Simulation summary

transition-state theory on rev-vdW-DF2//r2SCAN+rVV10 run on α-quartz SiO2(10-10) with 7.6 vicinal silanols per nm², etch step (*O)3Si(OH) + HF(g) + HF(g) → (*O)2SiF(OH) + *OH + HF(g) (HF breaking the Si-O back bond, with a second HF as the proton's relay), 1.31 nm² cell (remark: r2SCAN+rVV10 missed its lab check on barriers; the products lie above the transition state; this method's largest rise lies between other states) finished: log10 of the rate constant of crossing the barrier in s⁻¹ (from the adsorbed state, 25 °C) = -17.4, log10 of the rate constant of crossing the barrier in s⁻¹ (from the adsorbed state, 250 °C) = -5.0, log10 of the rate constant of crossing the barrier in s⁻¹ (from the adsorbed state, 600 °C) = 1.6